r²SCAN predicts that interstitial H in amorphous In-Sn oxide (In:Sn = 5:1) (mean over samples) (remark: a learned potential made the glass; not checked against measurements; the RPA puts such levels lower in energy; some of its traps are shallow in r2SCAN, and may ionise in a larger cell) has an E_CBM − ε(+1/-1), each charge state in its own ground-state site of -1.24 eV.
HISS predicts that H_i in a-In-W-O (In:W = 14:1) (independent structural model 4 with 156 atoms) (remark: a learned potential made the glass; not checked against measurements; corrected for the glass's own relaxation) has a thermodynamic transition level (+1/-1) below E_C (most favorable site per charge state, only hydride configurations at q = -1) of -0.76 eV.
r²SCAN predicts that interstitial oxygen in amorphous indium gallium zinc oxide (In:Ga:Zn = 5:1:6) (at a site where it rests at charge 0 as a peroxide ion, with O bonded to Ga at 1.88 Å, In at 2.37 Å, and O bonded to Zn at 2.01 Å, Zn at 2.12 Å, In at 2.36 Å) (remark: a learned potential made the glass; not checked against measurements, and a related check on crystals missed; a single hole may be bound too weakly; one site in one model; includes a lasting rearrangement of the glass) has a double acceptor level (-/2-) below E_c of 0.59 eV, an acceptor level (0/-) above E_v of 0.05 eV and a double acceptor level (-/2-) above E_v of 0.52 eV.
HSE06 (relaxed in HSE06) gives Cl on O's site in amorphous Ga-Zn oxide (Ga:Zn = 1:1) (at an O site originally bonded to Ga at 1.84 Å, Ga at 1.89 Å, Zn at 1.91 Å) (remark: a learned potential made the glass; not checked against measurements; one site in one model; one of its charges may have a lower form; includes a lasting rearrangement of the glass) a transition level (+/-) below E_c of 0.08 eV.
HSE predicts that interstitial O2 in amorphous In-Ga-O (In:Ga = 1:5) (void-adjacent site whose q = 0 configuration is triplet O2 with neither O metal-bound) (remark: a learned potential made the glass; not checked against measurements, and a related check on crystals missed; one site in one model) has a transition level (0/2-) below E_c of 1.03 eV, an acceptor level (0/-) below E_c of 1.39 eV and a double acceptor level (-/2-) below E_c of 0.67 eV.
HISS gives interstitial oxygen in amorphous indium gallium zinc oxide (In:Ga:Zn = 1:1:2) (at a site where it rests at charge 0 as a peroxide ion, with O bonded to Zn at 1.97 Å, In at 2.17 Å, and O bonded to Zn at 2.06 Å, Zn at 2.06 Å, Zn at 2.41 Å) (remark: a learned potential made the glass; not checked against measurements, and a related check on crystals missed; one site in one model) a transition level (0/2-) below E_c of 1.25 eV and a transition level (0/2-) above E_v of 2.22 eV.
HISS gives the F_O defect in a-In-Zn-O (In/Zn = 1/2) (on a fourfold-coordinated O site with Zn (1.96, 2.03 Å) and In (2.06, 2.46 Å) neighbors in the defect-free host) (remark: a learned potential made the glass; not checked against measurements; one site in one model; one of its charges may have a lower form) a transition level (+/-) below E_c of -0.66 eV.
HISS predicts that an O vacancy in amorphous In-Zn oxide (In:Zn = 1:1) (162-atom sample no. 6) (remark: a learned potential made the glass; not checked against measurements) has an E_CBM − ε(+2/0), each charge state in its own ground-state site of -0.03 eV.
HSE06 (relaxed in HSE06) predicts that interstitial O2 in amorphous Ga-Zn-O (Ga:Zn = 5:1) (void-adjacent site whose q = 0 configuration is triplet O2 with neither O metal-bound) (remark: a learned potential made the glass; not checked against measurements, and a related check on crystals missed; one site in one model) has an acceptor level (0/-) below E_c of 0.83 eV and a double acceptor level (-/2-) below E_c of 1.12 eV.
HSE predicts that H_i in a-In-Nb-O (In:Nb = 5:1) (site-averaged) (remark: a learned potential made the glass; not checked against measurements; the RPA puts such levels lower in energy; single trapped electrons weren't searched, and may be lower in hybrids; some of its traps are shallow in r2SCAN, and may ionise in a larger cell) has a transition level (+/-) below E_c of -0.49 eV and a thermodynamic transition level ε(+1/-1) measured downwards from the CBM, after any downhill hop in each charge state of -0.45 eV.
DD-PBE0 predicts that interstitial oxygen in amorphous indium gallium zinc oxide (In:Ga:Zn = 4:2:3) (at a site where it rests at charge 0 as a peroxide ion, with O bonded to In at 2.14 Å, In at 2.25 Å, In at 2.34 Å, and O bonded to In at 2.15 Å) (remark: a learned potential made the glass; not checked against measurements, and a related check on crystals missed; one site in one model; includes a lasting rearrangement of the glass) has a transition level (0/2-) below E_c of 1.01 eV and a transition level (0/2-) above E_v of 2.06 eV.
HISS predicts that interstitial hydrogen in amorphous indium silicon zinc oxide (In:Si:Zn = 3:1:2) (independent structural model 6 with 145 atoms) (remark: a learned potential made the glass; not checked against measurements) has a thermodynamic transition level (+1/-1) below E_C (most favorable site per charge state, only hydride configurations at q = -1) of -0.32 eV and an E_CBM − ε(+1/-1), each charge state in its own ground-state site of 0.04 eV.
DD-RSH-CAM gives a Fe_Ge center in ordered Ge0.25Si0.75 in P-4m2 (alloy with an ordered atomic arrangement) (remark: less sure for a partly filled d or f shell; this method missed its lab check) an acceptor level (0/-) below E_c of 0.26 eV.
HSE predicts that a Ru_W center in tungsten trioxide in P2_1/c (remark: less sure for a partly filled d or f shell; a charge may not be stable; a lower state may be missing; the host's gap is unsure) has a transition level (3-/4-) below E_c of 0.21 eV.
r²SCAN gives an O vacancy holding one H in amorphous In-Ti oxide (In:Ti = 5:1) (site-averaged) (remark: a learned potential made the glass; not checked against measurements; the RPA puts such levels lower in energy; single trapped electrons weren't searched, and may be lower in hybrids; some of its traps are shallow in r2SCAN, and may ionise in a larger cell; leaves out sites that trap nothing; at some sites another trap is over 1 eV lower) a transition level (+/-) below E_c of -0.92 eV and a thermodynamic transition level ε(+1/-1) measured downwards from the CBM, after any downhill hop in each charge state of -1.00 eV.
HSE predicts that a H_i center in ferroelectric lithium niobate (remark: a lower state may be missing; the host's gap is unsure; not checked against measurements) has a donor level (+/0) below E_c of 0.62 eV.
DD-PBE0 predicts that interstitial hydrogen in amorphous indium hafnium zinc oxide (In:Hf:Zn = 3:1:2) (independent structural model 1 with 145 atoms) (remark: a learned potential made the glass; not checked against measurements) has a thermodynamic transition level (+1/-1) below E_C (most favorable site per charge state, only hydride configurations at q = -1) of -0.13 eV and an E_CBM − ε(+1/-1), each charge state in its own ground-state site of 0.26 eV.
HSE06 (relaxed in HSE06) gives H interstitial in amorphous SnO2 (independent structural model 3 with 156 atoms) (remark: a learned potential made the glass; not checked against measurements; the RPA puts such levels lower in energy) a thermodynamic transition level (+1/-1) below E_C (most favorable site per charge state, only hydride configurations at q = -1) of -1.33 eV and an E_CBM − ε(+1/-1), each charge state in its own ground-state site of -0.87 eV.
r2SCAN+rVV10 + SOC gives substitutional point defect Zr_B in an unsupported h-BN monolayer (remark: the electrons may not be bound; the conduction band edge is a weakly bound state; such values missed their lab check) an acceptor level (0/-) below E_c of 0.37 eV.
HSE predicts that O interstitial in amorphous In2O3 (where, in charge state 0, a peroxide bond joins an O with 2.15 and 2.40 Å bonds to In and an O with 2.20, 2.23 and 2.26 Å bonds to In) (remark: a learned potential made the glass; not checked against measurements, and a related check on crystals missed; the RPA puts such levels lower in energy; one site in one model) has a transition level (0/2-) below E_c of 0.50 eV.
HSE06 (relaxed in HSE06) gives interstitial H in amorphous In-Sn-Zn oxide (In:Sn:Zn = 1:1:1) (150-atom sample no. 5) (remark: a learned potential made the glass; not checked against measurements; the RPA puts such levels lower in energy) a thermodynamic transition level (+1/-1) below E_C (most favorable site per charge state, only hydride configurations at q = -1) of -0.98 eV and an E_CBM − ε(+1/-1), each charge state in its own ground-state site of -0.62 eV.